crystal & system & method & remark & quadrupole coupling C_Q of ⁷¹Ga [MHz] & field-gradient asymmetry η \\
\hline
low-density amorphous structure of InGaZnO4 at 5.24 grams per cubic centimetre & Ga atom (with a share of the trapped electrons; neighbours O at 1.92, 2.01 and 2.09 Å; nearest metal Zn at 2.44 Å; 1.55 Å from the defect) at an O vacancy (charge 0; the missing O was bonded to 2 Ga and 1 Zn; nearest metals Zn at 1.5 Å, Ga at 1.5 Å, Ga at 2.6 Å, In at 3.3 Å and In at 3.8 Å) & LAK on r²SCAN geometries & such values missed their lab check; a learned potential made the glass; includes a lasting rearrangement of the glass & -37.8 & 0.23 \\